Simulation summary

* ZnAgAuZr (Imm2): r²SCAN volume per atom 17.6 Å3/atom
* Cd$_3$MgSeTe$_3$ (Amm2): GGA-PBEsol hole conductivity effective mass (directional harmonic mean) 0.212 m_e, arithmetic mean of the Voigt and Reuss shear moduli 13.59 GPa, VRH-averaged elastic modulus E 36.81 GPa, highest zone-center phonon frequency of the computed cell 265.3 cm-1, polycrystalline Poisson's ratio ν (Hill average) 0.354, longitudinal wave velocity of the polycrystalline aggregate 3.374 km s⁻¹
* CuInSe2 (P-4m2): PET-OMAD-S (machine-learned potential) isotropic average of the lattice thermal conductivity tensor at 300 K 6.256 W/m-K, 300 K lattice thermal conductivity (LTC) transverse to the c axis 6.554 W/m-K, c-axis κ$_{lat}$ at 300 K 5.660 W/m-K, lattice thermal conductivity (κ$_{xx}$ + κ$_{yy}$ + κ$_{zz}$)/3 at 300 K with one isotope per element 6.309 W/m-K; vs measured: CuInSe2 (I-42d): thermal conductivity = 0.086 W/(cm K) (273 K)
* S (Cmme), pressurized to 0.5 GPa: HSE06+D3 maximum first-shell S–neighbour separation r$_{max}$ 1.860 Å, volume change -6.167 %